Mg2Cd3Se5 (I-4m2) | DFT-PBEsol (remark: doubtful: two programs disagree under PBEsol) | mean coefficient of linear thermal expansion at T = 300 K 2.804 ppm/K
Mg2CdO3 (P-3m1) | PET-MAD-S 1.6 (machine-learned potential) | mean atomic volume 10.5 Å³/atom